Calculated properties

At the HSE level, chalcopyrite CuGaS2 in I-42d (+1.5% biaxial strain in the (001) plane, other dimensions held) shows a softest optical mode frequency at q = 0 (negative if unstable) of 78.81 cm^-1.